DFT results

## Ca2AuGa [P4/mmm], (110) surface, 10.1 Å film
mBEEF results
remark: doubtful: it includes the strain energy of another functional's geometry
surface formation energy: 0.64 J m-2

## RhPtPd2Ga2(110) slab [Pmc21], thickness t = 3.6 Å
r²SCAN results
surface formation energy: 1.78 J m-2

## Sc4CoNi3(110) slab [P4/mmm], thickness t = 11.0 Å
PET-OMat-S (machine-learned potential) results
surface formation energy: 1.28 J m-2

## Lu2Au2In(100) slab [P4/mbm], thickness t = 3.9 Å
GGA-PBEsol results
surface formation energy: 1.34 J m-2

## Sc5S2(001) slab [C2/c], thickness t = 12.4 Å
HSE06 results
remark: doubtful: it includes the strain energy of another functional's geometry
surface formation energy: 1.30 J m-2

## LaFeO3(11-20) slab [R-3c], thickness t = 8.2 Å
HSE06 results
remark: doubtful: it includes the strain energy of another functional's geometry
surface formation energy: 0.91 J m-2

## Mg6Pt2Ag [P-3m1], (10-10) surface, 15.9 Å film
HSE06 results
remark: doubtful: it includes the strain energy of another functional's geometry
surface formation energy: 1.02 J m-2

## AuAl(0001) slab [P63/mcm], thickness t = 9.5 Å
r²SCAN results
surface formation energy: 1.01 J m-2

## BaGdO3(10-10) slab [R-3c], thickness t = 5.3 Å
HSE06 results
remark: doubtful: it includes the strain energy of another functional's geometry
surface formation energy: 0.74 J m-2

## ZnO(100) slab [Pnma], thickness t = 19.8 Å
r2SCAN-L results
remark: doubtful: it includes the strain energy of another functional's geometry
surface formation energy: 0.79 J m-2

## RbAuCdS2(001) slab [Pcca], thickness t = 3.5 Å
HSE06 results
surface formation energy: 0.25 J m-2

## Hf3Al2(100) slab [P42/mnm], thickness t = 15.0 Å
LDA results
remark: doubtful: it includes the strain energy of another functional's geometry
surface formation energy: 2.22 J m-2